Computed values

Crystal	Space group	Functional	Remark	E<sub>form</sub> [eV/atom]
Ag1 Ba1 Ga1 Ge2	I-4m2	PET-MAD-S 1.6 (machine-learned potential)	-	-0.4
Rb1 Sc5 Se6 Te2	Cm	LDA	doubtful: it includes the strain energy of another functional's geometry	-1.7